| formula | symmetry | system | functional | frequency below which heat is carried (50%) [cm-1] | frequency below which heat is carried (90%) [cm-1] |
|---|---|---|---|---|---|
| monoclinic FeOSe | P2_1/c, no. 14 | at 300 K | r2SCAN | 51 | 138 |